Task: estimate the DLPNO-CCSD(T)/CBS//B3LYP-D4 plus ωB97M-V/SMD solvation result for the reaction HF + Ge(OH)(SiH$_{3}$)$_{3}$ → GeF(OH)(SiH$_{3}$)$_{2}$ + SiH$_{4}$ in aqueous solution (un-ionized molecules at 1 M in pure water, without explicit solvation) (remark: checked against only a few measurements; the continuum hydrates HF too weakly).
Answer: Gibbs free energy of reaction at 25 °C -46.0 kJ/mol

Task: estimate the scalar-relativistic r2SCAN result for the Cr + Hf system (two neutral atoms in free space) (lowest state found, V(r)/(Z_1Z_2e²/4πε_0r)) (remark: not checked against measurements).
Answer: screening function χ at an internuclear separation of 0.7 Å 0.0180, screening function χ at an internuclear separation of 0.8 Å 0.0115 and screening function χ at an internuclear separation of 0.9 Å 0.00738